First-principles data

Hf₄NiAl in P4/mcc by PET-OMat-S (machine-learned potential) -> elastic constant C44 41.39 GPa, Poisson's ratio from the Hill-averaged bulk and shear moduli 0.386, longitudinal wave speed cL in a polycrystal 3.589 km s⁻¹, transverse elastic wave velocity in the polycrystal 1.546 km s⁻¹, Debye temperature ΘD from the average sound velocity 194.5 K